Simulation summary

clean RuAl(110), surface Ru atom (bonded to H, 6 Al and 4 Ru, and to S of the adsorbate; 0.2 Å above the adsorbate-free surface's top heavy atom) beside reacted MeSH (split into CH3S (on Ru) and H (on Ru)), areal coverage of 1.00 per square nanometer / RPBE ΔSCF on r2SCAN+rVV10 geometries (remark: its lab check passed, but had no case like this; other products may be lower) / ΔEB(Ru 3d5/2) relative to the substrate line: 0.42 eV
L21 AlZrCu2, J ⟂ [10-1] within the (111) surface plane, single crystal, Fuchs-Sondheimer-type diffuse surfaces with p = 0 / r2SCAN + a Boltzmann size-effect model (remark: not checked against measurements; its bulk resistivity comes from a calculation that missed its lab check) / square-wire resistivity at 295 K and 5 nm linewidth: 41.6 μΩ·cm / square-wire resistivity at 295 K and 10 nm linewidth: 28.7 μΩ·cm / square-wire resistivity at 295 K and 20 nm linewidth: 22.4 μΩ·cm
amorphous InGaZnO4 of low density (4.75 g/cm³), Zn atom (bonded to 4 O; to 3 O without the defect; 2.55 Å from the defect) at interstitial H (charge -1; as a hydroxyl; nearest metals Ga at 2.4 Å, Zn at 2.6 Å, In at 2.8 Å, Zn at 3.3 Å and Zn at 3.4 Å) / LAK on r2SCAN geometries (remark: such values missed their lab check; a learned potential made the glass; metals trap two of the electrons, and in HSE06 such forms are almost never as stable as charge +1; includes a lasting rearrangement of the glass) / nuclear quadrupole coupling constant C_Q of ⁶⁷Zn: -39.8 MHz
ScFeB4 (Pbam), r2SCAN structure, axes c < a < b / r2SCAN meta-GGA / areal ballistic conductance for transport normal to the (111) plane: 0.299 ×10¹⁵ S/m²
hexagonal wurtzite Al0.75Sc0.25N having Zn on 12.5% of its cation sites and compensating vacancies on 4.17% of its N sites, fully relaxed Al30Sc12Zn6N46 supercell, one special quasi-random structure / r2SCAN meta-GGA (remark: not checked against measurements) / unit-cell dimension a: 3.261 angstrom / lattice constant c: 5.015 angstrom
aqueous equilibrium [La(H2O)9]³⁺ + C6H5O7³⁻ ⇌ [La(C6H5O7)(H2O)6] + 3 H2O, ligand, in any protonation state: citrate / PBE0-D3(BJ)/SMD//B3LYP-D4 with 12 explicit outer waters (remark: the same calculation in ωB97M-V/SMD missed its lab check; the method's mean absolute error on like measurements is 2.2 log units) / log stability constant (log₁₀ K) at 25 °C: 11.5
polar orthorhombic Hf0.5Zr0.5O2 (space group 29) with a cation-site Ti fraction of 6.25%, (111) layer biaxially strained by +1%, one Hf15Zr15Ti2O64 quasirandom cell, no configurational averaging / r2SCAN+rVV10 / cell volume per cation: 33.62 Å³ / ⟨δ_polar⟩ of the anions from fluorite sites: 0.267 angstrom / average in-plane normal stress, (σ1 + σ2)/2, tension positive: 3.0 GPa
CoSi (P213), free-standing 0.43 nm diameter [100] nanowire, 6 atoms per repeat, as Co3Si3, 300 K, current along the wire / PBEsol on rescaled r2SCAN geometries (remark: not checked against measurements; partly reconstructed from the ideal cut; functionals differ widely on its moments) / ballistic conductance at -0.2 eV relative to the Fermi level: 1.53 G₀ / ballistic conductance at -0.1 eV relative to the Fermi level: 1.40 G₀ / ballistic conductance at +0.1 eV relative to the Fermi level: 2.50 G₀ / ballistic conductance at +0.2 eV relative to the Fermi level: 3.01 G₀
Si-N bond scission by aqueous HCl in Si(NH2)3-NHSiH3 (a model cluster for Si3N4), associative mechanism, 3 additional explicit waters, preformed etchant complex at 1 mol/L / DLPNO-CCSD(T)/CBS//B3LYP-D4 plus ωB97M-V/SMD solvation (remark: this method missed its lab check; probably overstates the barrier, as another protonated group would leave first; ωB97M-V's Si-N barriers are far below those from measured etch rates) / effective activation Gibbs energy at 25 °C (maximum rise above the lowest preceding minimum, reactants and off-path minima included): 139.2 kJ mol⁻¹ / log10 k (Eyring, per bond, k in s⁻¹, 25 °C, 1 M preassociated etchant): -11.6
amorphous Al2O3 with 7.2 OH/nm², reaction O-H* + RuO4 → O-RuO3(OH)*, 1.11 nm² supercell, gas pressure 10 Pa / transition-state theory on HSE06-D3(BJ)//r2SCAN+rVV10 (remark: r2SCAN+rVV10 missed its lab check on sticking probabilities; includes a surface proton's move; one patch of a glass that a learned potential made; other bonds change too; the slab has a lower form; with estimated vibrations) / common logarithm of the forward reaction rate coefficient (per second, from the adsorbed state) at 250 °C: -1.1
gaseous WO2Cl2, name: dichlorodioxotungsten / binary-encounter-Bethe (BEB) theory on Hartree-Fock orbitals with an ωB97M-V threshold (remark: not checked against measurements; Hartree-Fock's electronic state may differ from DFT's) / Maxwellian-averaged ionization rate coefficient at an electron temperature of 2 eV: 1.1e-16 m³/s / Maxwellian-averaged ionization rate coefficient at an electron temperature of 3 eV: 1.3e-15 m³/s / Maxwellian-averaged ionization rate coefficient at an electron temperature of 5 eV: 1.1e-14 m³/s / Maxwellian-averaged ionization rate coefficient at an electron temperature of 10 eV: 6.7e-14 m³/s
amorphous Ga-Zn oxide (Ga:Zn = 5:1), Ga atom (bonded to 4 O; to 5 O without the defect; 2.37 Å from the defect) at an O vacancy (charge +2; the missing O was bonded to 4 Ga; nearest metals Ga at 1.9 Å, Ga at 2.1 Å, Ga at 2.2 Å, Ga at 2.4 Å and Ga at 3.6 Å) / LAK on r2SCAN geometries (remark: such values missed their lab check; a learned potential made the glass) / C_Q (e²qQ/h) of ⁷¹Ga: 10.1 MHz
the gas-phase reaction GaCl2(SMe) → GaCl2 + SMe / a collision-limit estimate on CCSD(T)//PBE0-D3(BJ) (remark: not checked against measurements) / log₁₀ of the upper-bound high-pressure-limit rate coefficient in s⁻¹ at 200 °C: -17.2 / log₁₀ of the upper-bound high-pressure-limit rate coefficient in s⁻¹ at 300 °C: -11.0 / log₁₀ of the upper-bound high-pressure-limit rate coefficient in s⁻¹ at 400 °C: -6.6
non-crystalline Ga-Zn oxide of metal composition Ga:Zn = 2:1, Zn atom (neighbours O at 1.87, 1.91, 2.08 and 2.10 Å; nearest metal Ga at 2.68 Å; 2.24 Å from the defect) at interstitial H (charge +1; as a hydroxyl; nearest metals Zn at 2.2 Å, Zn at 2.4 Å, Zn at 2.5 Å, Ga at 2.7 Å and Zn at 2.9 Å) / LAK on r2SCAN geometries (remark: such values missed their lab check; a learned potential made the glass) / nuclear quadrupole coupling constant C_Q of ⁶⁷Zn: -35.0 MHz / EFG asymmetry parameter η: 0.61
clean Ta(110) surface, reaction MoCl5 → MoCl4* + Cl*, in-plane cell area 1.23 nm² / RPBE//r2SCAN+rVV10 (remark: not checked against measurements; the path is probably at a poor site) / reaction energy before product desorption, relative to the separated reactants: -5.52 eV
borophosphosilicate glass with three B and two P to 14 Si (modelled as Si28B6P4O75), reaction P-O + NH3 → P-NH2 + H-O of one molecule with one P-O bond, lowest found in a search over such bonds / rev-vdW-DF2 on r2SCAN+rVV10 geometries (remark: barely checked against measurements; the glass is a bond-switching model; probably about 0.2 eV too low, to judge by coupled cluster on molecules) / barrier height ΔE‡ relative to the infinitely separated molecule and glass: 0.79 eV